crystal  symmetry  system  method  remark  result
single Ru atom adsorbed on clean GaAs(110)  -  -  rev-vdW-DF2  the same calculation in r2SCAN+rVV10 missed its lab check on barriers; the adatom is only metastable, as it can enter the surface; a lower site may have been missed; the adatom is metastable, as it's lower once it enters or rearranges the surface; it may sink or react before it hops; it lies within the top layers, so is no ordinary adatom; the saddle lies beneath the surface; assumes that the spin changes freely along the path; functionals disagree on its spin  activation energy for adatom hopping in the second easiest direction 0.991 eV
gaseous PbBr  -  name: lead monobromide  binary-encounter-Bethe (BEB) theory on G0W0 levels//ωB97X-D3(BJ)  not checked against measurements; too low, as an outer core shell is left out  total electron ionization cross section at 50 eV 9.91 Å²; total electron ionization cross section at 70 eV 9.50 Å²; total electron ionization cross section at 100 eV 8.51 Å²; total electron ionization cross section at 200 eV 6.02 Å²; total electron ionization cross section at 500 eV 3.24 Å²; total electron ionization cross section at 1000 eV 1.89 Å²
PbZrO3  Pbam  vanadium (V, which isn't a vacancy) on Pb's site, on the 4h site with 8 O neighbours at a mean 2.73 Å, with the pure elements as reservoirs  r²SCAN with HSE06 band edges  not checked against measurements  ΔH<sub>f</sub> (E<sub>F</sub> = E<sub>VBM</sub> + E<sub>g</sub>/2) -1.46 eV; ground-state defect charge for E<sub>F</sub> − E<sub>V</sub> = E<sub>g</sub>/2 2 e
β-Si<sub>3</sub>N<sub>4</sub>(0001) with surface densities of 6.0 nm⁻² for NH<sub>2</sub> and 6.0 nm⁻² for NH  -  band of the antisymmetric N-H stretch of weakly hydrogen-bonded NH2 bonded to Hf and Si (the lower in wavenumber of 2 such; one mode per cell) at the reacting site after the step N-H* + N-HfCl3* → (N)2HfCl2* + HCl (earlier: HfCl4 binds at N-H and loses Cl as HCl), lateral cell size 1.5 nm²  PBEsol  such values missed their lab check in r2SCAN+rVV10; another conformer than in r2SCAN+rVV10; the product may have lower forms  harmonic vibrational frequency 3390 1/cm
otherwise H-covered Si(001)-2×1  -  gain peak (mostly the antisymmetric Ge-H stretch of GeH3 bonded to Ge) in the infrared difference spectrum (after less before, reacting groups only, field normal to the surface, 20 cm-1 line width) of the step Ge2H6(g) → Ge2H5* + H* (at the two atoms of one dimer (bare Si and bare Si)), 2.4 nm² cell  r²SCAN+rVV10  the product may have lower forms  harmonic vibrational frequency 2148 1/cm
gas-phase ligand-exchange reaction BHCl<sub>2</sub> + SiH<sub>4</sub> → BH<sub>2</sub>Cl + SiH<sub>3</sub>Cl  -  -  r²SCAN-D4//ωB97X-D3(BJ)  not checked against measurements  activation enthalpy at 298 K relative to the separated reactants on the singlet surface 75.8 kJ mol⁻¹
titanium trialuminide  I4/mmm  Br hopping between interstitial positions, in its equilibrium configuration Br kicks out a host Al atom and occupies its site  r²SCAN  not checked against measurements  migration energy for three-dimensional diffusion excluding zero-point energy 1.38 eV; zero-point-corrected energy barrier to three-dimensional migration 1.38 eV
pristine amorphous InGaZnO<sub>4</sub>  -  band of the rock of CH3 bonded to Al (the lower in wavenumber of 2 such; one mode per cell) at the reacting site after the step AlMe2* → AlMe* + Me* (earlier: AlMe3 monomer dissociates at its bond to Me), lateral cell size 1.2 nm²  PBEsol  such values missed their lab check in r2SCAN+rVV10; one small patch, and a learned potential made the glass; the product may have lower forms  harmonic vibrational frequency 639 1/cm